MACE-MPA-0 (machine-learned potential) run on intermetallic Cu3Co3Ni4 in P4mm finished: E_f = 0.02 eV atom⁻¹